DFT results

compound & system & functional & remark & E(+6/+5) − E$_{V}$, with E$_{V}$ of amorphous In$_{2}$O$_{3}$ [eV] \\
\hline
substitutional N on an O site near the amorphous HfO$_{2}$/amorphous In$_{2}$O$_{3}$ interface & z = 2.3 Å into amorphous In$_{2}$O$_{3}$, with z = 0 at interface 1 & HSE06 & one site in one model; a metastable level; the glass itself may hold the carrier; includes a wider rearrangement of the stack; its depth differs with its charge; this method missed its lab check & 0.95 \\